Computed values

a Ga dangling bond (backed by three N) near the interface of Al2O3 on Al0.25Ga0.75N(0001) (0.9 Å into the Al0.25Ga0.75N from interface 1, the Ga face, (0001), of Al0.25Ga0.75N against Al2O3, total charge 0, reaction: Ga• + HF → Ga-F + H) was studied in r2SCAN+rVV10 (remark: one path at one site in one model; the released atom ends up bonded, not free; not checked against measurements), where its saddle-point energy relative to the neutral dangling bond and HF at infinite separation equals 0.82 eV, its energy of the final state with respect to the neutral dangling bond plus free HF equals 0.21 eV and its ΔE of reaction, isolated reactants to isolated products equals 0.25 eV. Within DFT-HSE06, a Si₂Ge≡Si• centre near the HfO2/SiO2/Si0.75Ge0.25(001) interface, Si0.75Ge0.25 pseudomorphically strained to Si (0.4 Å into the Si0.75Ge0.25 from interface 1, the upper (001) face of Si0.75Ge0.25 against SiO2, total charge 0, reaction: among the atoms of Si• + HF, a step that breaks Ge-Si, Hf-F and O-H and forms Si-F and Si-H) (remark: one path at one site in one model; a more direct path may be much lower; not checked against measurements) is found to have a saddle-point energy relative to the neutral dangling bond and HF at infinite separation of 1.23 eV. Within r2SCAN+rVV10, a dangling bond of N3≡Ga• type near the SiO2 interface with both polar faces of GaN (0.7 Å into the GaN from interface 1, the Ga face, (0001), of GaN against SiO2, total charge 0, reaction: among the atoms of Ga• + HF, a step that breaks N-Ga, Ga-F and O-H and forms Ga-H, Ga-F and Ga-O) (remark: one path at one site in one model; a more direct path may be much lower; more than one step, with one saddle converged; not checked against measurements) is found to have a saddle-point energy relative to the neutral dangling bond and HF at infinite separation of 0.28 eV. a near-interface Si dangling bond with three Si back-bonds at Al2O3/Si(001) (0.5 Å into the Si from interface 2, the lower (001) face of Si against Al2O3, total charge 0, reaction: Si• + HF → Si-F + H) was studied in DFT-HSE06 (remark: one path at one site in one model; the released atom ends up bonded, not free; an end point may not be fully relaxed; more than one step, with one saddle converged; not checked against measurements), where its saddle-point energy relative to the neutral dangling bond and HF at infinite separation equals 0.31 eV. a Si dangling bond (backed by three Si) near the interface of Si2N2O on Si(001) (1.0 Å into the Si from interface 2, total charge 0, reaction: Si• + HF → Si-F + H) was studied in RPBE (remark: one path at one site in one model; a route with other bond changes is lower; the released atom ends up bonded, not free; not checked against measurements), where its saddle-point energy relative to the neutral dangling bond and HF at infinite separation equals 1.80 eV. a Si dangling bond back-bonded to three O atoms near the SiO2/Si(110) interface (4.3 Å into the amorphous SiO2 from interface 2, total charge 0, reaction: Si• + HF → Si-F + H) was studied in DFT-HSE06 (remark: one path at one site in one model; the released atom ends up bonded, not free; may include a change elsewhere in the stack; not checked against measurements), where its saddle-point energy relative to the neutral dangling bond and HF at infinite separation equals 0.60 eV and its ΔE of reaction, isolated reactants to isolated products equals -0.96 eV. Within LC-ωPBE, a Ga dangling bond (backed by three N) near the interface of SiO2 on the polar faces of Al0.25Ga0.75N (0.6 Å into the Al0.25Ga0.75N from interface 1, the metal face, (0001), of Al0.25Ga0.75N against SiO2, total charge 0, reaction: among the atoms of Ga• + HF, a step that breaks O-H and forms O-H) (remark: one path at one site in one model; a more direct path may be much lower; not checked against measurements) is found to have a saddle-point energy relative to the neutral dangling bond and HF at infinite separation of 0.33 eV. Within DFT-r2SCAN, Si dangling bond with two Si and one O back bonds near the Si(001)/HfO2 interface (0.4 Å into the Si from interface 1, the upper (001) face of Si against HfO2, total charge 0, reaction: Si• + HF → Si-F + H) (remark: one path at one site in one model; the released atom ends up bonded, not free; an end point may not be fully relaxed; more than one step, with one saddle converged; not checked against measurements) is found to have a saddle-point energy relative to the neutral dangling bond and HF at infinite separation of 0.18 eV. Within LC-ωPBE, a dangling bond of N3≡Si• type near the Si3N4 interface with both polar faces of Al0.25Ga0.75N (5.1 Å into the amorphous Si3N4 from interface 2, the N face, (000-1), of Al0.25Ga0.75N against Si3N4, total charge 0, reaction: Si• + HF → Si-F + H) (remark: one path at one site in one model; a higher saddle may be missing; more than one step, with one saddle converged; not checked against measurements) is found to have a saddle-point energy relative to the neutral dangling bond and HF at infinite separation of 0.36 eV. a near-interfacial As-centered dangling bond (back-bond atoms: 2 Ga) in Al2O3-covered, As-terminated GaAs(001) (0.7 Å into the GaAs from interface 1, the upper As-terminated (001) face of GaAs against Al2O3, total charge 0, reaction: among the atoms of As• + HF, a step that breaks As-As, O-Al and F-H and forms As-H, As-As and Al-F) was studied in DFT-HSE06 (remark: one path at one site in one model; a more direct path may be much lower; an end point may not be fully relaxed; may include a change elsewhere in the stack; not checked against measurements), where its saddle-point energy relative to the neutral dangling bond and HF at infinite separation equals 0.25 eV.